First-principles data

| Compound | Space group | Case | Theory | Remark | Result | experiment |
|---|---|---|---|---|---|---|
| monoclinic Sc2SnSiO7 | Cm | fixed Sc2SnGeO7 cell | HLE16 | - | average ε_∞ 3.418; directionally averaged long-wavelength refractive index 1.849 | - |
| monoclinic MgZn5CdO7 | Cm | - | MACE-MPA-0 (machine-learned potential) | - | shear modulus (VRH average) 37.52 GPa; polycrystalline Young's modulus (Hill) 101.7 GPa; highest Γ-point phonon frequency of the simulation cell 542.4 cm-1; mixing enthalpy with respect to Imm2 MgZn6O7 and Imm2 MgCd6O7 6.902 meV atom⁻¹; Poisson's ratio (Voigt–Reuss–Hill average) 0.355; aggregate compressional wave velocity V_P 5.631 km s⁻¹ | - |
| cubic TlZnF3 | Pm-3m | - | DFT-LDA | - | Poisson's ratio (Voigt–Reuss–Hill average) 0.332; aggregate compressional wave velocity V_P 4.262 km s⁻¹; transverse acoustic velocity v_T in polycrystalline form 2.139 km s⁻¹; θ_D from elastic constants 301.8 K | - |
| BSi2P | I-42d | - | DFT (PBEsol) | - | calculated band gap 0.23 eV | - |
| rhombohedral CaMgSe2 | R-3m | - | PET-MAD-S 1.6 (machine-learned potential) | - | frequency of the lowest Γ-point optical mode (negative values denote imaginary frequencies) 120.1 cm-1; isotropic average of the lattice thermal conductivity tensor at 300 K 6.427 W m⁻¹ K⁻¹; phonon thermal conductivity perpendicular to the c-axis at 300 K 5.946 W m⁻¹ K⁻¹; κ_ph ∥ c at 300 K 7.388 W m⁻¹ K⁻¹; mean κ_lat of the monoisotopic crystal at T = 300 K 6.728 W m⁻¹ K⁻¹ | - |
| triclinic In2LuAlSe5S | P1 | - | HSE06 hybrid DFT | doubtful: it includes the strain energy of another functional's geometry | mixing enthalpy with respect to R3 In2LuAlS6 and R3 In2LuAlSe6 -0.279 meV atom⁻¹ | - |
| orthorhombic Hg3ZnSe2Te2 | Amm2 | - | DFT-LDA | doubtful: it includes the strain energy of another functional's geometry | enthalpy of formation -0.23 eV atom⁻¹ | - |
| cubic Ca2HgSi | Fm-3m | - | HSE06 hybrid DFT | - | aggregate compressional wave velocity V_P 4.140 km s⁻¹; transverse acoustic velocity v_T in polycrystalline form 2.540 km s⁻¹; θ_D from elastic constants 284.2 K | - |
| orthorhombic NbVRh4Sn2 | Cmmm | - | DFT (PBEsol) | not the ground state | mixing enthalpy with respect to I4/mmm VRh2Sn and I4/mmm NbRh2Sn 4.291 meV atom⁻¹; Poisson's ratio (Voigt–Reuss–Hill average) 0.330; aggregate compressional wave velocity V_P 5.505 km s⁻¹; transverse acoustic velocity v_T in polycrystalline form 2.772 km s⁻¹; θ_D from elastic constants 372.2 K | - |
| β-Ga2O3 | C2/m | at 15 GPa | HSE06 hybrid DFT | - | calculated lowest direct band-gap energy E_dir 4.748 eV | Ga2O3 (β, C2/m) at ambient pressure: smallest direct gap = 4.9 eV (ARPES) |
| η-Ti3N2 | - | at a pressure of 10 GPa | HSE06 hybrid DFT | without LO-TO splitting | ω_max(Γ) 607 cm-1 | - |
| tetragonal Cs2MnI5Br | I4mm | - | PET-OMat-S (machine-learned potential) | - | frequency of the lowest Γ-point optical mode (negative values denote imaginary frequencies) 18.18 cm-1 | - |